Compound	Space group	System	Theory	Result
skippenite (Bi<sub>2</sub>Se<sub>2</sub>Te)	-	-	GFN1-xTB (tight binding)	lowest optical phonon at the zone centre (negative if imaginary) 51.01 cm⁻¹
KHI<sub>2</sub>	I4/mcm, No. 140	-	PET-OMat-S (machine-learned potential)	lowest optical phonon at the zone centre (negative if imaginary) 32.84 cm⁻¹
Ti<sub>3</sub>MnFe<sub>2</sub>	P4/mmm, No. 123	P = 4 GPa	r2SCAN	lowest optical phonon at the zone centre (negative if imaginary) 133.0 cm⁻¹
Ag<sub>2</sub>WS<sub>4</sub> (silver tungsten sulfide)	I-42m, No. 121	under uniaxial strain of +1% in the [100] direction	r2SCAN+rVV10	lowest optical phonon at the zone centre (negative if imaginary) 47.44 cm⁻¹
TiC	P-6m2	-	HSE06	lowest optical phonon at the zone centre (negative if imaginary) -180.9 cm⁻¹
V<sub>4</sub>Co<sub>4</sub>SiGe<sub>3</sub>	P-43m, No. 215	-	r2SCAN	lowest optical phonon at the zone centre (negative if imaginary) 153.6 cm⁻¹
FeMn<sub>4</sub>	I4/m, No. 87	in the unit cell of FeNi<sub>4</sub>	PBEsol	lowest optical phonon at the zone centre (negative if imaginary) 163.7 cm⁻¹
CsBr<sub>3</sub> (cesium tribromide)	P-1, No. 2	-	HSE06	lowest optical phonon at the zone centre (negative if imaginary) 14.42 cm⁻¹
La<sub>4</sub>Ti<sub>3</sub>O<sub>12</sub>	R-3, No. 148	biaxial ε<sub>∥</sub> = +0.75%, (0001) plane	r2SCAN	lowest optical phonon at the zone centre (negative if imaginary) 87.62 cm⁻¹; mean electronic relative permittivity 5.495; long-wavelength refractive index (mean over directions) 2.344; birefringence (extraordinary less ordinary index) -0.161
CdIn4P4S	R3m	-	r2SCAN	lowest optical phonon at the zone centre (negative if imaginary) 36.76 cm⁻¹; mean lattice thermal conductivity at 300 K 21.66 W/(m K); lattice thermal conductivity across the c axis at 300 K 24.23 W/(m K); mean lattice thermal conductivity at 300 K with a single isotope of each element 22.19 W/(m K)
TiCu<sub>3</sub>	Pm-3m, No. 221	in the unit cell of TiPd<sub>3</sub>	MACE-MPA-0 (machine-learned potential)	lowest optical phonon at the zone centre (negative if imaginary) 80.09 cm⁻¹
ordered Sn<sub>0.5</sub>Ge<sub>2.5</sub>C	R3m, No. 160	biaxial ε<sub>∥</sub> = +1.5%, (0001) plane	PBEsol	lowest optical phonon at the zone centre (negative if imaginary) 48.04 cm⁻¹